First-principles data

We ran DD-PBE0 on F_O in amorphous In-Ga oxide (In:Ga = 1:2) (O site, d(O–Ga) = 1.84, 1.88 Å and d(O–In) = 2.17 Å in the pristine structure, EF = E_CBM, chemical potentials from ½F₂ and ½O₂) (remark: a learned potential made the glass; not checked against measurements; one site in one model) and found that its formation energy (charge +1) is 0.15 eV.

We ran r2SCAN+rVV10 on a free-standing (001) film of 6 cation layers cut from tetragonal (P42/nmc) HfO2 (indexed on a 3.6 × 3.6 × 5.2 Å cell, with 2 × (O replaced by NH) on each face per 25 Å² cell) (remark: not checked against measurements; it may have no barrier to the lower form; only metastable) and found that its mean cation Bader charge in cation layer 1 (counted from the surface, mean of both faces) is 2.52 e, its mean cation Bader charge in cation layer 2 (counted from the surface, mean of both faces) is 2.66 e and its mean cation Bader charge in cation layer 3 (counted from the surface, mean of both faces) is 2.67 e.

When substitutional Mo on the Pd site in amorphous Pd₈₀Si₂₀ (site-averaged) is calculated with DFT (r2SCAN) (remark: this method missed its lab check; a learned potential made the glass; only 1 site gave a value; sites were chosen for an easy hop of the host's atom), the activation energy of the vacancy hop relative to Pd's own (barrier difference less binding) is 0.02 eV.

We ran RPBE on rescaled r2SCAN geometries on a freestanding nanowire (growth direction [111], diameter 0.98 nm) of Ag (#225) (31 atoms per period) (remark: this method missed its lab check on elements' work functions) and found that its work function is 3.88 eV.